[DFT-r2SCAN] Li4BiCuO6 (space group C2, #5): principal EFG component Vzz at the Bi site = 7.22 ×10²¹ V/m², asymmetry parameter of the electric field gradient at Bi = 0.69, unsigned quadrupole coupling constant (QCC) of Bi = 73.6 MHz, highest nuclear quadrupole resonance frequency of bismuth = 11.8 MHz, principal EFG component Vzz at the Cu site = -0.104 ×10²¹ V/m², asymmetry parameter of the electric field gradient at Cu = 0.00
[DFT-r2SCAN] ScNi2In (space group Pmma, #51): Im ε_inter at ħω = 0.5 eV = 63, Im ε_inter at ħω = 0.75 eV = 37, Im ε_inter at ħω = 1 eV = 31, Im ε_inter at ħω = 1.25 eV = 32, Im ε_inter at ħω = 1.5 eV = 27, Im ε_inter at ħω = 2 eV = 19
[DFT-r2SCAN] Sc3Ni6In2 (space group Im-3m, #229): color coordinate L* = 84, color coordinate a* = 0.00, color parameter b* = 7, C* = 7
[DFT-r2SCAN] NbO-type tungsten mononitride: Im ε_inter at ħω = 0.5 eV = 0.80, Im ε_inter at ħω = 0.75 eV = 0.94, Im ε_inter at ħω = 1 eV = 7.1, Im ε_inter at ħω = 1.25 eV = 8.5, Im ε_inter at ħω = 1.5 eV = 12, Im ε_inter at ħω = 2 eV = 16
[DFT-r2SCAN] NaAc2PtO6 (space group P21/c, #14): DOS at EF with SOC = 0.38 per eV per atom
[r2SCAN+U+rVV10] NaMnBr2Cl (space group Cmcm, #63): number of 3d electrons per manganese atom in filled states = 5.2, occupied Mn 3d band centre relative to the VBM = -3.10 eV, number of 4p electrons per bromine atom in filled states = 5.6, occupied Br 4p band centre relative to the VBM = -1.94 eV, number of 3p electrons per chlorine atom in filled states = 5.7, occupied Cl 3p band centre relative to the VBM = -2.48 eV
[r2SCAN+U] Ga2UCl6 (space group P21/c): mh* (6° from a*) = 6.9 mₑ, hole effective mass at 6° from the c axis = 31 mₑ, b-axis hole effective mass = 37 mₑ
[r2SCAN+rVV10] LaAg3Se3 (space group R-3, #148): mean Ag Bader volume = 20.8 Å³, mean La Bader volume = 21.4 Å³, mean Se Bader volume = 29.3 Å³
[r2SCAN shifted to the HSE06 gap] Mo2O3(PO4)2 (space group P21/m, #11): real part of the refractive index for E ∥ b at 589 nm = 1.98, refractive index n at 14° from [100] (λ = 589 nm) = 2.04, index of refraction at 589 nm for light polarized 29° from the c-axis = 2.08
[DFT-r2SCAN] SrZnGa (space group C2/m, #12): unsigned quadrupole coupling constant (QCC) of Zn = 11.5 MHz, highest nuclear quadrupole resonance frequency of zinc = 3.40 MHz, principal EFG component Vzz at the Ga site = 4.71 ×10²¹ V/m², asymmetry parameter of the electric field gradient at Ga = 0.18, unsigned quadrupole coupling constant (QCC) of Ga = 19.5 MHz, highest nuclear quadrupole resonance frequency of gallium = 9.80 MHz
[DFT-r2SCAN] Sc3Au4Ga4 (space group Immm, #71): maximum ρλ over the transport axes = 45.9 ×10⁻¹⁶ Ω m²
[DFT-r2SCAN] ScSbO3 (space group C2/c): bulk/shear modulus ratio = 1.41, longitudinal speed of sound = 5.30 km/s, S-wave velocity VS = 3.20 km/s, mean sound velocity vm = 3.54 km/s, θ_Debye = 438 K, amorphous limit of the lattice thermal conductivity = 1.1 W/(m·K)
[DFT-r2SCAN] FrBH4 (space group F-43m, #216): principal EFG component Vzz at the Fr site = 0.00 ×10²¹ V/m², principal EFG component Vzz at the B site = 0.00 ×10²¹ V/m², principal EFG component Vzz at the H site = 1.79 ×10²¹ V/m², asymmetry parameter of the electric field gradient at H = 0.00, unsigned quadrupole coupling constant (QCC) of H = 0.124 MHz, highest nuclear quadrupole resonance frequency of hydrogen = 0.093 MHz
[r2SCAN+U+rVV10] Tl4VCl6 (space group P4/mnc, #128): mean Tl Bader volume = 29.2 Å³, mean V Bader volume = 11.3 Å³, mean Cl Bader volume = 29.2 Å³
[DFT-r2SCAN] Ca2Cu3ZnGe4 (space group P-4m2): mean Ca Bader volume = 13.7 Å³, mean Cu Bader volume = 16.0 Å³, mean Zn Bader volume = 15.3 Å³, mean Ge Bader volume = 21.3 Å³
[DFT-r2SCAN] Ti4Rh5Zn (space group P4/mmm, #123): V/N = 14.5 Å^3/atom
[r2SCAN+rVV10] PbCd2Br6 (space group C2/m, #12): E_form = -1.02 eV/atom
[DFT-r2SCAN] Zr5Si3S (space group P63/mcm): E_form = -1.11 eV/atom
[r2SCAN+rVV10] Mg5O(OH)8 (space group P-3m1, #164): E_form = -2.00 eV/atom
[DFT-r2SCAN] Pd3Pt4Au2 (space group P3m1): net spin moment = 0.15 μ_B/atom
[DFT-r2SCAN] ordered Na2ZnGe0.5Si0.5 (space group Amm2, #38): ratio of absorption cross-section to particle volume for a small sphere suspended in water at wavelengths of 400 to 700 nm = 11 μm²/μm³, ratio of absorption cross-section to particle volume for a small sphere suspended in water at wavelengths of 700 to 1350 nm = 1.5 μm²/μm³
[r2SCAN+rVV10] Cs3Ag2CdCl9 (space group P-3m1, #164): Ag-4d N(EF) per eV per Ag atom = 0.57, Cd-4d N(EF) per eV per Cd atom = 0.023, Cl-3p N(EF) per eV per Cl atom = 0.24
[DFT-HSE06] barium rhenium hydride (BaReH9) (space group P63/mmc, #194): calculated bandgap = 5.03 eV
[DFT-r2SCAN] TaPt6Ag (space group P4/mmm, #123): reflectivity for light of wavelength 450 nm = 66 %, reflectivity for light of wavelength 550 nm = 67 %, reflectivity for light of wavelength 633 nm = 62 %, reflectivity for light of wavelength 650 nm = 61 %